Compound & Space group & Functional & Result \\
\hline
monoclinic SiAs & - & r2SCAN+rVV10 & calculated minimum vertical gap of the isolated monolayer minus its band gap 0.13 eV; ionisation energy of a free-standing layer 5.73 eV; ΔE_vac across an isolated layer 0.00 eV; calculated bulk-to-monolayer band-gap widening 0.85 eV; net magnetic moment per unit area of a freestanding monolayer 0 μB per nm² \\
HfNi2ZnSb2 & R3m & HSE & Eg (HSE06) 0.00 eV \\